{"formula": "amorphous Al2O3 with 7.2 OH per nm²", "case": "reaction O-H* + MoO2Cl2 → O-MoO2Cl* + HCl at a full inhibitor layer of benzotriazole (bound by benzotriazole + OH* → C6H4N3* + H2O; 3.6 per nm²), less one molecule per cell,, 1.11 nm² cell", "xc": "ωB97M-V//r2SCAN+rVV10", "remark": "not checked against measurements; one patch of a glass that a learned potential made; the slab has a lower form", "TS energy relative to separated reactants [eV]": -0.29, "ETS − EIS, with the adsorbed state as initial state (IS) [eV]": 1.04, "energy change of reaction from isolated reactants to adsorbed products [eV]": -0.53, "energy of the separated products relative to the separated reactants [eV]": -0.35}
{"formula": "a-SiO2 slab with 4.1 surface OH per nm²", "case": "reaction [C2H3O2]* + Mo(NtBu)2(NMe2)2 → NMe2* + [C2H3O2]Mo(NtBu)2(NMe2) (Mo(NtBu)2(NMe2)2 = bis(tert-butylimido)bis(dimethylamido)molybdenum) at a full inhibitor layer of acetic acid (bound by AcOH + OH* → C2H3O2* + H2O; 3.4 per nm²), simulation cell cross-section 1.45 nm²", "xc": "optB88-vdW//r2SCAN+rVV10", "remark": "not checked against measurements; from a constrained structure, not a true saddle; one patch of a glass that a learned potential made; the slab has a lower form", "TS energy relative to separated reactants [eV]": 0.06, "ETS − EIS, with the adsorbed state as initial state (IS) [eV]": 1.24}
{"formula": "bare amorphous HfO2 substrate", "case": "reaction [C4H9S]* + MoO2Cl2 → Cl* + [C4H9S]MoO2Cl at a full inhibitor layer of butanethiol (bound by BuSH → C4H9S* + H*; 0.8 per nm²), simulation cell cross-section 1.19 nm²", "xc": "HSE06-D3(BJ)//r2SCAN+rVV10", "remark": "not checked against measurements; an unconfirmed saddle; one patch of a glass that a learned potential made", "TS energy relative to separated reactants [eV]": -1.25, "ETS − EIS, with the adsorbed state as initial state (IS) [eV]": 1.39}
{"formula": "bare (0001) face of ruthenium", "case": "reaction HfCp(NMe2)3 → Hf(C5H5)(NMe2)2* + NMe2* (HfCp(NMe2)3 = (cyclopentadienyl)tris(dimethylamido)hafnium) at a full inhibitor layer of butanethiol (bound by BuSH → C4H9S* + ½ H2; 5.7 per nm²), simulation cell cross-section 1.57 nm²", "xc": "optB88-vdW//r2SCAN+rVV10", "remark": "not checked against measurements; a surface atom is drawn up, over an unknown barrier; from a constrained structure, not a true saddle; the inhibitors move aside, over an unknown barrier", "TS energy relative to separated reactants [eV]": 7.41, "ETS − EIS, with the adsorbed state as initial state (IS) [eV]": 8.31, "ΔE‡ shift of the TS level by the inhibitor (inhibited − uninhibited, best site on each) [eV]": 9.12}
{"formula": "amorphous Si3N4 with 4.3 NH2 and 4.3 NH per nm²", "case": "reaction [C2H3O2]* + HfCp(NMe2)3 → NMe2* + [C2H3O2]Hf(C5H5)(NMe2)2 (HfCp(NMe2)3 = (cyclopentadienyl)tris(dimethylamido)hafnium) at a full inhibitor layer of acetic acid (bound by AcOH + NH2* → C2H3O2* + NH3; 4.3 per nm²), 1.16 nm² cell", "xc": "r2SCAN+rVV10", "remark": "not checked against measurements; a higher saddle may lie on the way; its edge-sharing tetrahedra may be unusually reactive; one patch of a glass that a learned potential made; the slab has a lower form", "TS energy relative to separated reactants [eV]": 2.44, "ETS − EIS, with the adsorbed state as initial state (IS) [eV]": 3.32}
{"formula": "TiN(111), with a full layer of O in the places of the next N, and H on one O in three", "case": "reaction O-[C5H13O2Si]* + HfCl4 → O-HfCl3* + [C5H13O2Si]Cl at a full inhibitor layer of trimethoxy(propyl)silane (bound by Si(nPr)(OMe)3 + H* → SiC5H13O2* + CH4O; 1.8 per nm²), 1.62 nm² cell", "xc": "rev-vdW-DF2//r2SCAN+rVV10", "remark": "not checked against measurements; from a constrained structure, not a true saddle", "TS energy relative to separated reactants [eV]": 3.65, "ETS − EIS, with the adsorbed state as initial state (IS) [eV]": 4.14}
{"formula": "bare (110) face of tungsten", "case": "reaction HfCl4 → HfCl3* + Cl* at a full inhibitor layer of HCOOH (bound by HCOOH → CHO2* + ½ H2; 7.4 per nm²), simulation cell cross-section 1.48 nm²", "xc": "rev-vdW-DF2//r2SCAN+rVV10", "remark": "not checked against measurements; the inhibitors move aside, over an unknown barrier", "TS energy relative to separated reactants [eV]": -0.14, "ETS − EIS, with the adsorbed state as initial state (IS) [eV]": 1.29, "ΔE‡ shift of the TS level by the inhibitor (inhibited − uninhibited, best site on each) [eV]": 2.48, "energy change of reaction from isolated reactants to adsorbed products [eV]": -0.83}
{"formula": "bare (111) face of copper", "case": "reaction Ta(NMe2)5 → C10H29N5Ta* + H* (by C-H scission; Ta(NMe2)5 = pentakis(dimethylamido)tantalum) at a full inhibitor layer of acetic acid (bound by AcOH → C2H3O2* + ½ H2; 6.7 per nm²), simulation cell cross-section 1.48 nm²", "xc": "rev-vdW-DF2//r2SCAN+rVV10", "remark": "not checked against measurements; a higher saddle may lie on the way; the inhibitors move aside, over an unknown barrier", "TS energy relative to separated reactants [eV]": 2.52, "ETS − EIS, with the adsorbed state as initial state (IS) [eV]": 3.02, "ΔE‡ shift of the TS level by the inhibitor (inhibited − uninhibited, best site on each) [eV]": 2.86}